We ran scalar-relativistic LDA on a neutral W atom interacting with a neutral Tl atom in vacuum (head-on impact, CM-frame energies, lowest electronic state obtained) (remark: not checked against measurements) and found that its distance of closest approach (at 300 eV) is 1.023 Å, its distance of closest approach (at 1000 eV) is 0.781 Å and its distance of closest approach (at 3000 eV) is 0.590 Å. We ran DD-PBE0 on HSE06 geometries on the Cu interstitial (Cu_i) in alpha-aluminum(III) oxide [R-3c, No. 167] (charge +3, spin 1, about S6 symmetry, nucleus: Al with 6 O at 1.80 to 2.11 Å, 2.85 Å from the atom with the most spin, mean of 6 alike) (remark: the isotropic part lacks core polarization) and found that its isotropic ²⁷Al hyperfine coupling a is -2.16 MHz and its axial ²⁷Al hyperfine coupling b (A∥ = a + 2b) is 0.57 MHz. When the aqueous reaction HCl + Ge(OH)3(SGeH3) → GeCl(OH)3 + SH(GeH3) (undissociated molecules at 1 mol/L in pure water, no explicit solvent) is calculated with PBE0-D3(BJ)/SMD//B3LYP-D4 (remark: checked against only a few measurements), the Gibbs energy of reaction at 25 °C is -22.6 kJ/mol. When the C interstitial (C_i) in zinc-blende aluminum monophosphide is calculated with r2SCAN with HSE06 band edges (remark: a lower state may be missing; a charge may not be stable), the highest stable charge is 2 e and the lowest stable charge is -2 e. When the reaction CHCNC* → CHC* + CN* on Al/Ir-terminated IrAl(110) is calculated with optB88-vdW//rev-vdW-DF2 (remark: not checked against measurements), the reaction energy (each species adsorbed separately) is -0.42 eV. When a vacuum-separated Hf0.5Zr0.5O2 (001) slab containing 6 cation planes and constructed from the tetragonal structure (space group P42/nmc) (indices based on a 3.6 × 3.6 × 5.2 Å unit cell, layered Hf/Zr ordering, 1 adsorbed HCl per face, 26 Å² surface cell) is calculated with r2SCAN+rVV10 (remark: not checked against measurements; the film left that phase as it relaxed, and what it became depends on the search; sensitive to the arrangement of H), the magnitude of the difference between its faces' vacuum levels is 0.00 eV. When cyclo[CCCH2CH2CHCHCH2CH]* on Ru(0001) is calculated with rev-vdW-DF2, the net Bader charge on the adsorbate is -0.94 e, the work function change on adsorption (one adsorbate per 1.02 nm²) is -0.98 eV and the highest harmonic wavenumber of the adsorbate is 3007 cm-1. When Gd-doped monoclinic Hf0.5Zr0.5O2 (P21/c) with Gd on 6.25% of cation sites and charge-compensating vacancies on 1.56% of O sites (stress-free, Hf15Zr15Gd2O63 SQS supercell, one configuration) is calculated with DFT (PBEsol) (remark: not checked against measurements), the shortest edge of the pseudocubic cell is 5.152 Å, the middle edge of the pseudocubic cell is 5.203 Å and the longest edge of the pseudocubic cell is 5.315 Å. We ran RPBE on r2SCAN geometries on Ta-site Cu in amorphous Ta50N32O18 (average over sites) (remark: not checked against measurements; a learned potential made the glass; only 2 sites gave a value; sites were chosen for an easy hop of the host's atom) and found that its barrier to hop into a neighbouring Ta vacancy is 0.84 eV and its activation energy of the vacancy hop relative to Ta's own (barrier difference less binding) is -0.89 eV. When N on O's site next to Sr on Hf's site in HfO2 [Pca21] (charge 0, at a 3-fold site of O, C1 symmetry, local vibrational mode: the only one, mainly a stretch of O-N) is calculated with r2SCAN meta-GGA, the share of the mode's kinetic energy (on the defect's N) is 0.54 and the share of the mode's kinetic energy (on an O 1.40 Å from the defect's N) is 0.46. We ran HSE06-D3(BJ)//r2SCAN+rVV10 with a ωB97M-V cluster correction on the reaction O-WF5* + H → O-WF4* + HF (ligand's removal by a hydrogen atom; following O-H* + WF6 → O-WF5* + HF; the grafted W is bonded to one O of the surface) on (101) face of α-cristobalite (SiO2) bearing 4.9 single silanols (≡Si–OH) per square nanometre (computational cell spanning 1.63 nm^2) (remark: not checked against measurements) and found that its reaction energy (from the separated reactants to the separated products) is -1.53 eV, its reaction energy (from the separated reactants to the adsorbed products, before desorption) is -1.59 eV and its desorption energy of the gaseous product is 0.06 eV. When off-center F on Nb's site in Nb [Im-3m] is calculated with r2SCAN meta-GGA (remark: not checked against measurements), the formation energy relative to that of F's most stable site is 1.27 eV.